Calculated properties

Within HSE06 hybrid DFT, Cs₂SrSe₂O₈ [R3̄m] is found to have a calculated electronic band gap of 6.1 eV.
CoNi₄Cu₂ [C2/m] was studied in HSE06 hybrid DFT (remark: doubtful: the cell isn't fully relaxed), where its calculated electronic band gap equals 0.0 eV.